Calculated properties

Calculations on YMoN3 [C2/c] with a learned potential, quasi-harmonic to first order, on a structure that the potential relaxed and DFT didn't yield a mean linear thermal expansion at 300 K by a learned potential of 9.2 10⁻⁶/K, a mean linear thermal expansion from 300 to 1000 K by a learned potential of 10.3 10⁻⁶/K, a mean Grüneisen parameter at 300 K by a learned potential of 0.94 and a thermal pressure coefficient at 300 K by a learned potential of 2.01 MPa/K.